Calculations on AgNiAsCl [R3m] (+1.6% biaxial strain in the (0001) plane, other dimensions held) with PBE yield a density of states within about 0.2 eV of the Fermi level of 0.651 states/eV per atom, a mean Fermi velocity of 3.096 10⁵ m/s, an energy relative to the unstrained cell of 3.007 meV/atom and a mean in-plane stress, positive in tension of 1.685 GPa.